Calculated properties

defect chalcopyrite CdGa2Te4 (I-4)
functional: r2SCAN+rVV10
crystallographic density D_x: 5.66 g cm⁻³
energy relative to competing phases: -16 meV atom⁻¹
atomization energy per atom: 2.93 eV per atom
lab value: density = 5.77 g/cm³ (defect chalcopyrite)

Ti2La3O4N3 (I-4m2, #119)
functional: HSE06
magnetic moment: 0.00 Bohr magnetons per atom

IrCa2H5 (I4mm, #107)
functional: r2SCAN
magnetic moment: 0.00 Bohr magnetons per atom

cesium hexafluorosilicate (Cs2SiF6) (P-3m1, #164)
functional: r2SCAN
crystallographic density D_x: 4.32 g cm⁻³
atomization energy per atom: 4.65 eV per atom

AgLu8Li7O16 (Cm, #8)
functional: HSE06
crystallographic density D_x: 7.83 g cm⁻³
energy relative to competing phases: 31 meV atom⁻¹

LiYSn (P63mc)
functional: PBE
magnetic moment: 0.00 Bohr magnetons per atom

Sr12(O2)13 (P-1)
functional: G0W0@r2SCAN
calculated difference between the direct and fundamental G0W0 band gaps without excitonic effects: 0.02 eV

Bi5Sr2O8Cl3 (P4mm, #99)
functional: r2SCAN+rVV10
calculated band-gap energy: 1.35 eV